Computed values

Compound, Case, Theory, Remark, Result
"silicon (001) (clean, 2x1 reconstruction)", "band of the Ge-H stretch of GeH bonded to three Si (one mode per cell) at the reacting site after the step PH3(g) → PH2* + H* (at the two atoms of one dimer (bare Si and bare Ge)), 2.4 nm² cell", GGA-PBEsol, not checked against measurements; the product may have lower forms, IR intensity per cell with the field normal to the surface 15 km/mol
α-cristobalite SiO2(101) surface with 4.9 single silanol groups per nm², "band of the antisymmetric deformation of CH3 bonded to C (2 modes per cell) at the reacting site after the step O-H* + Ru(EtCp)(dmpd) → O-Ru(EtCp)* + Hdmpd (dmpd = 2,4-dimethylpentadienyl), 1.6 nm² cell", GGA-PBEsol, "not checked against measurements; the product may have lower forms; rough, from few k-points", in-plane IR intensity per cell (x + y) 10 km/mol